DFT results

Crystal & Symmetry & System & Functional & Remark & Result \\
\hline
HfTiZnGa & I$\bar{4}$m2 & - & TM & doubtful: it includes the strain energy of another functional's geometry & formation energy -0.38 eV per atom \\
Pd4Ag & C2/m & Li substituting for Pd (next to 4 Ag and 8 Pd), 1 in 28 & hybrid DFT (HSE06) & doubtful: it includes the strain energy of another functional's geometry & substitution energy -1.26 eV \\